PBEsol on HSE06 geometries gives P_Si-V_C in 3C-SiC (3C polytype, charge 0, spin 1/2, about Cs symmetry, nucleus: C with 4 Si at 1.88 to 1.89 Å, 1.89 Å from the atom with the most spin, mean of 2 alike) (remark: another electronic state than HSE06's) an isotropic ¹³C hyperfine coupling constant of -0.41 MHz, a b(¹³C) (where A∥ = a + 2b) of 0.85 MHz and an atomic spin population (Voronoi partitioning) of 0.009 electrons.